DFT results

* RuTi (No. 221), fluorine interstitial (F_i), lowest-energy site, F coordinated by 2 Ru and 4 Ti: DFT-r2SCAN lowest of the three local vibrational mode energies of F (host atoms fixed) 15 meV, second-lowest of the three local vibrational mode energies of F (host atoms fixed) 15 meV, energy of the highest of the three local vibrational modes of F in a frozen host lattice 87 meV